First-principles data

Q: What does HSE06 on r2SCAN geometries give for an In atom (bonded to 6 O; 3.09 Å from the defect) at interstitial H (charge -1; as H on metal; nearest metals In at 1.8 Å, In at 3.1 Å, In at 3.4 Å, In at 3.5 Å and In at 3.5 Å) in amorphous oxide with a metal composition of In:Ga:Zn = 4:1:1 (remark: such values missed their lab check, which had only other elements; a learned potential made the glass; usually not the lowest form at this charge)?
A: The quadrupole coupling C_Q of ¹¹⁵In is 271 MHz.

Task: estimate the HISS result for Cd_Si in diamond cubic Si (total magnetization (μB): 3 for q = +1, 2 for q = 0) (remark: the spin is unsure; such values missed their lab check).
Answer: relaxation energy (charge +1, from the geometry of charge 0) 0.16 eV, Huang Rhys factor (charge +1, from the geometry of charge 0) 6.8, effective phonon energy (charge +1, along the +1/0 configuration coordinate) 23 meV, relaxation energy (charge 0, from the geometry of charge +1) 0.16 eV, Huang Rhys factor (charge 0, from the geometry of charge +1) 6.4 and effective phonon energy (charge 0, along the +1/0 configuration coordinate) 25 meV